PET-OMAD-S (machine-learned potential) predicts that In2AlNSb2 (I-4m2, #119) (remark: without LO-TO splitting) has a maximum zone-center phonon frequency (no LO-TO splitting) of 378 cm⁻¹.
PBEsol gives SrMn2BiO6 (I4mm, #107) (-3.6% uniaxial strain along [100]) a DOS within ~0.2 eV of E_F of 0.135 states/eV per atom, a spin polarisation in the vicinity of the Fermi level of 75.95 %, a maximum local spin moment of 2.771 μB, an energy relative to the unstrained structure of 11.66 meV per atom and a uniaxial stress (tension positive) of -9.289 GPa.